Simulation summary

| Compound | Space group | System | Method | Electronic DOS in a window of about ±0.2 eV centered on the Fermi energy [states/eV per atom] |
|---|---|---|---|---|
| IrTa₂O₆ | P3̄m1 | in the unit cell of Ru₂IrO₆ | DFT-LDA | 0.671 |
| Al₅Pt | P3̄m1 | - | HSE06 hybrid DFT | 0.295 |